Ti at the (10$\bar{1}$3)[1$\bar{2}$10] symmetric tilt grain boundary in hcp Ru, number of solute atoms per unit GB area = 1.5 nm⁻²; PBEsol (remark: the same calculation in r2SCAN missed its lab check); E$_{seg}$ at the most stable site (reference: most stable site in bulk Ru, negative = bound): -0.44 eV